Simulation summary

Compound & Space group & System & Method & Result \\
\hline
Ba$_2$RhPt$_3$Sn$_4$ & P$\bar{4}$m2, #115 & - & r²SCAN & ε$_1$ at 633 nm -7.3; imaginary part of the dielectric function at 633 nm 14 \\
Na3Cd2SbO6 & C2/m & - & r²SCAN & energy spacing of the two uppermost valence bands 0.01 eV \\
C$_{23}$H$_{14}$O$_3$ & P$\bar{1}$, #2 & - & HSE & calculated E$_g$ 3.22 eV \\
Rb3NpO4(OH)2·H2O & P21/c & 237Np Mössbauer spectrum & r²SCAN & δ$_{IS}$ (Np, rel. to NpAl$_2$) -78 mm/s; quadrupole coupling eQV_zz at the Np site -133.87 mm/s; zz component of the Np electric-field-gradient tensor in its principal axis system -68.4 ×10²¹ V/m²; Np quadrupolar asymmetry parameter η$_Q$ 0.09 \\